formation of NbF$_{4}$ and HF from NbF$_{5}$ and a free H atom via gas-phase abstraction / ωB97X-D3(BJ) / reaction entropy at 298 K and 1 bar: 52.3 J/(mol K) / zero-point contribution to the reaction enthalpy: 15.9 kJ/mol
otherwise H-covered Si(001)-2×1, reaction GeCl4(g) → GeCl3* + Cl* (dissociative adsorption) at neighbouring atoms of two dimers in one row (bare Ge and bare Ge), 2.36 nm² cell / transition-state theory on rev-vdW-DF2//r2SCAN+rVV10 (remark: r2SCAN+rVV10 missed its lab check on barriers; a lower path may exist; its electronic state is in doubt) / log10 of the rate constant of crossing the barrier in s⁻¹ (from the adsorbed state, 800 °C): 12.2 / log10 of the rate constant of crossing the barrier in s⁻¹ (from the adsorbed state, 1000 °C): 12.2
am-In$_{2}$O$_{3}$, O atom (bonded to 3 In; 3.09 Å from the defect) at an O vacancy holding one H (charge +1; as H on metal; the missing O was bonded to 4 In; nearest metals In at 2.0 Å, In at 2.5 Å, In at 2.6 Å, In at 3.0 Å and In at 3.7 Å) / r2SCAN (remark: not checked against measurements; a learned potential made the glass; without the cell's charged background, about 0.2 eV higher per unit of positive charge; with the core hole its sign may differ) / initial-state O 1s binding-energy shift (relative to its element's mean in the defect-free film): 0.12 eV / initial-state O 1s binding-energy shift (relative to the same atom without the defect): -0.02 eV
Co substituting for Ni at the Σ3 (112)[1-10] symmetric tilt grain boundary in CsCl-type NiAl, substituting for Ni 2.4 Å from the boundary plane, one solute atom per 0.80 nm² / r2SCAN (remark: not checked against measurements) / segregation energy from a substitutional site in bulk NiAl (negative if bound): -0.04 eV
a free-standing (100) film of 12 cation layers cut from tetragonal (P42/nmc) ZrO2, indexed on a 3.6 × 3.6 × 5.2 Å cell, bare / r2SCAN+rVV10 (remark: not checked against measurements) / surface energy (mean of both faces): 1.64 J/m2 / energy relative to the bulk monoclinic (P21/c) phase: 380.6 meV per cation / energy of the crystal that it was cut from relative to the bulk monoclinic (P21/c) phase: 60.9 meV per cation / magnitude of the difference between its faces' vacuum levels: 0.01 eV
β-molybdenum disilicide, interstitial hydrogen, each chemical potential set to the energy per atom of the pure element / rev-vdW-DF2 with HSE06 band edges (remark: an unsure finite-size correction; not checked against measurements) / formation energy with Fermi level in mid gap: 1.90 eV / most stable charge with Fermi level in mid gap: 1 e
amorphous phase of In-Ga-Zn-O with 2:2:1 cation stoichiometry, In atom (bonded to 6 O; to 5 O without the defect; 3.05 Å from the defect) at interstitial H (charge -1; as a hydroxyl; nearest metals In at 2.6 Å, In at 2.8 Å, In at 2.9 Å, Ga at 3.0 Å and In at 3.1 Å) / LAK on r2SCAN geometries (remark: such values missed their lab check, which had only other elements; a learned potential made the glass; the structure isn't a minimum in HSE06; metals trap two of the electrons, and in HSE06 such forms are almost never as stable as charge +1; includes a lasting rearrangement of the glass) / quadrupole coupling C_Q of ¹¹⁵In: -318 MHz
aluminum (Fm$\bar{3}$m), Ti substituting for Al at the (111) coherent twin boundary / PBEsol on rescaled r2SCAN geometries (VASP) (remark: not checked against measurements; the reference site may not be converged) / segregation energy (on the site nearest the fault plane, negative if bound): -0.006 eV